When ZrNi₂Cu (space group Pmmn) is calculated with DFT-r2SCAN, the average interband ε₂ between 800 and 2500 nm is 33.